Computed values

compound	symmetry	case	theory	result
Mo3Hf4	R-3m	on the lattice of Nb4Mo3	SCAN+rVV10	D(E) averaged from about 0.2 eV below to about 0.2 eV above E_F 1.153 states/eV per atom
AlZnLiBa	R3m	-	DFT (PBEsol)	D(E) averaged from about 0.2 eV below to about 0.2 eV above E_F 0.526 states/eV per atom; average Fermi velocity 3.893 10⁵ m/s
PbFe2Si	P4/mmm	-	MS-B86bl	D(E) averaged from about 0.2 eV below to about 0.2 eV above E_F 0.583 states/eV per atom; average Fermi velocity 4.296 10⁵ m/s; spin polarization ratio near the Fermi energy -42.29 %; maximum site-projected spin moment 2.037 Bohr magnetons
Bi4Cu2Ag	R-3m	at 1.5 GPa	DFT (PBEsol)	D(E) averaged from about 0.2 eV below to about 0.2 eV above E_F 0.424 states/eV per atom
PbCu2S2Te	Imm2	at 1 GPa	vdW-DF3-opt2	D(E) averaged from about 0.2 eV below to about 0.2 eV above E_F 0.715 states/eV per atom
Bi2PbMg	P4/mmm	-	DFT-LDA	D(E) averaged from about 0.2 eV below to about 0.2 eV above E_F 0.483 states/eV per atom; average Fermi velocity 9.243 10⁵ m/s
Pt4ScEu3	P4/mmm	-	HSE03	D(E) averaged from about 0.2 eV below to about 0.2 eV above E_F 0.388 states/eV per atom; spin polarization ratio near the Fermi energy 28.38 %; maximum site-projected spin moment 6.951 Bohr magnetons
Ga5NAs3Sb	R3m	-	HSE06 hybrid DFT	D(E) averaged from about 0.2 eV below to about 0.2 eV above E_F 0.060 states/eV per atom
BiSnAu	R-3m	-	DFT-LDA	D(E) averaged from about 0.2 eV below to about 0.2 eV above E_F 0.410 states/eV per atom
1T-PdSe2	-	+2.4% shear strain between [0001] and [1-100]	OFR2	D(E) averaged from about 0.2 eV below to about 0.2 eV above E_F 0.397 states/eV per atom; average Fermi velocity 5.303 10⁵ m/s; strain energy 0.741 meV/atom; shearing stress (τ) 0.514 GPa
Zr4P3O	Cmmm	+3.6% shear strain between [001] and [010]	LAK	D(E) averaged from about 0.2 eV below to about 0.2 eV above E_F 0.510 states/eV per atom
Au7Pt3	Amm2	on the lattice of Pt3Pd7	DFT (PBEsol)	D(E) averaged from about 0.2 eV below to about 0.2 eV above E_F 0.447 states/eV per atom